DFT results

r²SCAN gives an In atom (bonded to 6 O; 2.77 Å from the defect) at interstitial H (charge -1; as a hydroxyl; nearest metals Zn at 2.2 Å, In at 2.6 Å, Ga at 2.6 Å, In at 2.7 Å and In at 2.8 Å) in melt-quenched amorphous InGaZnO4 (quench rate 3 K/ps) (remark: not checked against measurements; a learned potential made the glass; metals trap two of the electrons, and in HSE06 such forms are almost never as stable as charge +1; includes a lasting rearrangement of the glass; without the cell's charged background, about 0.2 eV higher per unit of positive charge; with the core hole its sign may differ) an initial-state In 1s binding-energy shift (relative to its element's mean in the defect-free film) of -0.33 eV and an initial-state In 1s binding-energy shift (relative to the same atom without the defect) of 0.29 eV.